HSE06 gives inverse Heusler Fe2CoSi (remark: doubtful) a volume of 11 Å³ per atom.

HSE06 gives CdMg3STe3 (No. 160) a volume of 31 Å³ per atom.